DFT results

With RS-DDH, we obtain for Ba4Ge2SeS7 (P1) a calculated band gap of 3.7 eV.
Calculations on Cs2HOCl (P21/m) with r2SCAN yield a formation energy of -1.7 eV/atom.
With PBEsol, we obtain for Sc2IrCu (Fm-3m) (+2.4% biaxial strain in the (110) plane) a lowest optical phonon at the zone centre (negative if imaginary) of 84.28 cm⁻¹.
With DSH, we obtain for ordered Cs0.5Rb0.5LiZnO2 (C222) (+2% uniaxial strain along [001]) a calculated band gap of 5.6 eV.